{"formula": "Ga2O3 in the amorphous state", "case": "Ga atom (neighbours O at 1.84, 1.84, 1.85 and 1.86 Å; nearest metal Ga at 3.09 Å; 4.5 Å from the defect) at an O vacancy holding one H (charge 0; as H on metal; the missing O was bonded to 3 Ga; nearest metals Ga at 1.8 Å, Ga at 2.0 Å, Ga at 2.2 Å, Ga at 3.2 Å and Ga at 3.3 Å)", "xc": "LAK on r2SCAN geometries", "remark": "not checked against measurements; a learned potential made the glass; the isotropic part lacks core polarization; this form is never the stable one in HSE06", "isotropic average Tr(A)/3 of the ⁶⁹Ga hyperfine tensor [MHz]": 115, "⁶⁹Ga principal HFCC (smallest in magnitude) [MHz]": 111, "⁶⁹Ga hyperfine principal value (intermediate in magnitude) [MHz]": 111, "⁶⁹Ga hyperfine principal value (largest in magnitude) [MHz]": 121}
{"formula": "reduced-density amorphous InGaZnO4 (ρ = 5.53 g cm⁻³)", "case": "Ga atom (neighbours O at 1.83, 1.85 and 1.90 Å; nearest metal Zn at 2.87 Å; 1.69 Å from the defect) with the most spin in its sphere at an O vacancy (charge +1; the missing O was bonded to 1 In, 1 Ga and 1 Zn; nearest metals Ga at 1.7 Å, Zn at 1.9 Å, In at 2.3 Å, Ga at 2.8 Å and Ga at 3.3 Å)", "xc": "DFT (r2SCAN)", "remark": "not checked against measurements; a learned potential made the glass; this method's Ga and In couplings were 30 to 70% too small in two measured radicals; the isotropic part lacks core polarization; this form is never the stable one in HSE06", "isotropic average Tr(A)/3 of the ⁶⁹Ga hyperfine tensor [MHz]": 1586, "⁶⁹Ga principal HFCC (smallest in magnitude) [MHz]": 1521, "⁶⁹Ga hyperfine principal value (intermediate in magnitude) [MHz]": 1522, "⁶⁹Ga hyperfine principal value (largest in magnitude) [MHz]": 1717}
{"formula": "a-Ga-Zn-O (cation ratio Ga:Zn = 5:1)", "case": "metal with the most spin at an O vacancy (charge +1)", "xc": "HSE06 on r2SCAN geometries", "remark": "not checked against measurements; a learned potential made the glass; this method's Ga and In couplings were 30 to 70% too small in two measured radicals; the isotropic part lacks core polarization; such forms are almost never the stable ones; some sites may ionize in a larger cell; some sites aren't minima in HSE06", "isotropic ⁶⁹Ga hyperfine coupling (mean over 29 sites where that is Ga) [MHz]": 2396, "isotropic ⁶⁹Ga hyperfine coupling (lowest of 29 sites where that is Ga) [MHz]": 684, "isotropic ⁶⁹Ga hyperfine coupling (highest of 29 sites where that is Ga) [MHz]": 4409, "scatter (1σ) of the isotropic ⁶⁹Ga hyperfine coupling (over 29 sites where that is Ga) [MHz]": 1015, "isotropic ⁶⁹Ga hyperfine coupling (mean over the 22 sites where it's bonded to 3 O) [MHz]": 2515, "isotropic ⁶⁹Ga hyperfine coupling (mean over the 7 sites where it's bonded to 4 O) [MHz]": 2023}
{"formula": "a-In-Ga-O (cation ratio In:Ga = 1:5)", "case": "Ga atom (neighbours O at 1.82, 1.86 and 1.95 Å; nearest metal Ga at 2.79 Å; 1.83 Å from the defect) with the most spin in its sphere at an O vacancy (charge +1; the missing O was bonded to 3 Ga; nearest metals Ga at 1.8 Å, Ga at 2.2 Å, Ga at 2.2 Å, Ga at 2.7 Å and Ga at 3.4 Å)", "xc": "HSE06 on r2SCAN geometries", "remark": "not checked against measurements; a learned potential made the glass; this method's Ga and In couplings were 30 to 70% too small in two measured radicals; the isotropic part lacks core polarization; this form is never the stable one in HSE06", "isotropic average Tr(A)/3 of the ⁶⁹Ga hyperfine tensor [MHz]": 3226, "⁶⁹Ga principal HFCC (smallest in magnitude) [MHz]": 3148, "⁶⁹Ga hyperfine principal value (intermediate in magnitude) [MHz]": 3151, "⁶⁹Ga hyperfine principal value (largest in magnitude) [MHz]": 3378}
{"formula": "amorphous indium gallium zinc oxide with an atomic ratio of In:Ga:Zn = 1:3:2", "case": "Ga atom (neighbours O at 1.85, 1.88, 1.89, 2.07 and 2.10 Å; nearest metal Ga at 3.08 Å; 4.73 Å from the defect) at an O vacancy (charge +1; the missing O was bonded to 1 In and 2 Ga; nearest metals Ga at 1.8 Å, Ga at 1.9 Å, In at 2.7 Å, Zn at 3.4 Å and In at 3.5 Å)", "xc": "DFT (r2SCAN)", "remark": "not checked against measurements; a learned potential made the glass; this method's Ga and In couplings were 30 to 70% too small in two measured radicals; the isotropic part lacks core polarization; this form is never the stable one in HSE06", "isotropic average Tr(A)/3 of the ⁶⁹Ga hyperfine tensor [MHz]": 59.6, "⁶⁹Ga principal HFCC (smallest in magnitude) [MHz]": 55.1, "⁶⁹Ga hyperfine principal value (intermediate in magnitude) [MHz]": 55.7, "⁶⁹Ga hyperfine principal value (largest in magnitude) [MHz]": 68.0}